interstitial H near the interface of SiO2 on 4H-SiC(11-20), 0.1 Å into the amorphous SiO2 from interface 1, bonded to 1 C at charge +1, bonded to 2 Si at charge -1 by hybrid DFT (HSE06) (remark: one site in one model; its depth differs with its charge; this method missed its lab check; includes rebonding) -> E_opt(-1 → 0) above EV of 4H-SiC 0.40 eV, lattice relaxation energy following the vertical -1 → 0 transition 1.95 eV, mass-weighted displacement ΔQ between charge states 0 and -1 8.7 amu^½ Å